Calculated properties

crystal  space group  theory  density of states within about 0.4 eV of the Fermi level [states/eV per atom]
RhNb  P4/mmm, #123  BEEF-vdW  0.870